crystal; system; theory; remark; result
amorphous GeS2; one NH3 molecule, at one cell's bottleneck, centred 2.59 Å from the nearest atom of the undisturbed glass, closest contact H to S 2.41 Å; rev-vdW-DF2 on r2SCAN+rVV10 geometries; "not checked against measurements; a learned potential made the glass; one of the path's saddles is unconfirmed, so the barrier may be too low; a lower path may be missing"; "activation energy for permeation, from the gas phase to the top of the easiest path through the glass 0.07 eV; overall diffusion barrier along the optimal minimum-energy path (MEP) through the glass, referenced to the lowest-energy site 0.89 eV"
amorphous SiOₓ with x = 1.5 (modelled as Si44O66); one NH3 molecule, at one cell's bottleneck, in a ring of 7 Si and 5 O atoms, centred 1.57 Å from the nearest atom of the undisturbed glass, closest contact H to O 1.80 Å; rev-vdW-DF2 on r2SCAN+rVV10 geometries; "not checked against measurements; the glass is a bond-switching model; for the intact gas, which may also react with the glass; a lower path may be missing"; "activation energy for permeation, from the gas phase to the top of the easiest path through the glass 0.85 eV; overall diffusion barrier along the optimal minimum-energy path (MEP) through the glass, referenced to the lowest-energy site 1.47 eV"
amorphous MgAl2O4; one N2 molecule, at one cell's bottleneck, in a ring of 5 Al, 1 Mg and 6 O atoms, centred 1.71 Å from the nearest atom of the undisturbed glass, closest contact N to O 2.21 Å; PBE0-D3(BJ) on r2SCAN+rVV10 geometries; "not checked against measurements; a learned potential made the glass; bonds of the glass change; the gas is partly an ion, which semilocal DFT favours; a lower path may be missing"; "activation energy for permeation, from the gas phase to the top of the easiest path through the glass 3.84 eV; overall diffusion barrier along the optimal minimum-energy path (MEP) through the glass, referenced to the lowest-energy site 3.13 eV"
amorphous-phase In2O3; one H2 molecule, at one cell's bottleneck, in a ring of 4 In and 4 O atoms, centred 1.81 Å from the nearest atom of the undisturbed glass, closest contact H to O 1.89 Å; r2SCAN+rVV10; "not checked against measurements; a learned potential made the glass; bonds of the glass change; for the intact gas, which may also react with the glass"; "activation energy for permeation, from the gas phase to the top of the easiest path through the glass 1.59 eV; overall diffusion barrier along the optimal minimum-energy path (MEP) through the glass, referenced to the lowest-energy site 1.01 eV; ZPVE contribution to the permeation energy barrier 0.17 eV"
amorphous-phase InGaZnO4; one Kr atom; r2SCAN on r2SCAN+rVV10 geometries; "not checked against measurements; a learned potential made the glass; in some cells a lower path may be missing, or the gas only turns or shifts at the saddle, or one of the path's saddles is unconfirmed, so the barrier may be too low"; activation energy for permeation, from the gas phase to the top of the easiest path through the glass (median of 5 cells) 5.11 eV
amorphous Nb2O5; one H2O molecule, at one cell's bottleneck, in a ring of 5 Nb and 5 O atoms, centred 1.65 Å from the nearest atom of the undisturbed glass, closest contact H to O 2.17 Å; r2SCAN+rVV10; "not checked against measurements; a learned potential made the glass; bonds of the glass change; for the intact gas, which may also react with the glass; one of the path's saddles is unconfirmed, so the barrier may be too low; a lower path may be missing"; "activation energy for permeation, from the gas phase to the top of the easiest path through the glass 0.39 eV; overall diffusion barrier along the optimal minimum-energy path (MEP) through the glass, referenced to the lowest-energy site 1.32 eV; ZPVE contribution to the permeation energy barrier 0.12 eV"
amorphous-phase Al3O3N; one Kr atom, at one cell's bottleneck, in a ring of 5 Al, 3 N and 2 O atoms, centred 1.85 Å from the nearest atom of the undisturbed glass, closest contact Kr to Al 2.33 Å; rev-vdW-DF2 on r2SCAN+rVV10 geometries; "not checked against measurements; a learned potential made the glass; bonds of the glass change; a lower path may be missing"; "activation energy for permeation, from the gas phase to the top of the easiest path through the glass 7.69 eV; overall diffusion barrier along the optimal minimum-energy path (MEP) through the glass, referenced to the lowest-energy site 4.81 eV"
amorphous TiSi2O6; one He atom, at one cell's bottleneck, in a ring of 3 Ti, 3 Si and 6 O atoms, centred 2.26 Å from the nearest atom of the undisturbed glass, closest contact He to O 2.40 Å; rev-vdW-DF2 on r2SCAN+rVV10 geometries; "not checked against measurements; a learned potential made the glass"; activation energy for permeation, from the gas phase to the top of the easiest path through the glass 0.30 eV